DFT results

When the Cs_K defect (next to 4 F and 2 H) in tetragonal F1 H1 K2 (space group P4/mmm, No. 123) (1 in 16) is calculated with r2SCAN+D3(BJ), the substitution energy is 0.32 eV. We ran r²SCAN on the Zr_Hf defect (14-fold site) in cubic Hf2 Pt1 (space group Fd-3m, No. 227) (1 in 16) and found that its substitution energy is 0.06 eV. When the Mo_Ta defect in rhombohedral tantalum disulfide (space group R-3m, No. 166) (1 in 8) is calculated with HSE06+D3(BJ), the substitution energy is 1.72 eV. When the Se_As defect (next to 2 Cu and 2 Ge) in monoclinic As3 Cu1 Ge2 (space group Cm, No. 8) (1 in 15) is calculated with GGA-PBEsol, the substitution energy is -0.03 eV. We ran r²SCAN on the Al_Co defect in cubic Co4 Ta1 Zr1 (space group F-43m, No. 216) (1 in 16) and found that its substitution energy is -0.70 eV. We ran r2SCAN+rVV10 on Ga substituting for Co (9-fold site) in HfCoAl (space group P31m) (1 in 9) and found that its substitution energy is -0.39 eV. When the As_Sb defect in orthorhombic Ga2 Hf5 Sb1 (space group Fmmm, No. 69) (1 in 4) is calculated with r2SCAN+SOC (remark: doubtful: it includes the strain energy of another functional's geometry), the substitution energy is -0.54 eV. We ran r2SCAN+D3(BJ)-ATM on the Sb_Cd defect in wurtzite cadmium selenide (space group P6_3mc, No. 186) (1 in 18) (remark: doubtful: it includes the strain energy of another functional's geometry) and found that its substitution energy is 2.87 eV. We ran r2SCAN+D3(BJ)-ATM on the Br_Se defect (site 5 of 5) in trigonal S5 Se5 Sn3 Zr2 (space group P3m1, No. 156) (1 in 15) (remark: doubtful: it includes the strain energy of another functional's geometry) and found that its substitution energy is -0.33 eV. When Tl substituting for In in Sr3InCrO6 (space group R-3c) (1 in 4) is calculated with r²SCAN (remark: not the ground state), the substitution energy is 2.51 eV. When Si substituting for Ga (site 1 of 2) in InGa2AlAs4 (space group Pmm2) (1 in 8) is calculated with HSE06 (remark: doubtful: it includes the strain energy of another functional's geometry), the substitution energy is 1.88 eV. We ran SevenNet-0 (machine-learned potential) on the Ni_Zn defect (next to 6 La and 3 Mg) in trigonal La1 Mg1 Zn1 (space group P31m, No. 157) (1 in 9) and found that its substitution energy is 0.00 eV.